DFT results

Compound & Symmetry & Functional & Theoretical band gap Eg [eV] \\
\hline
Al2CaO6Zr & P4/mmm & PW91 & 1.72 \\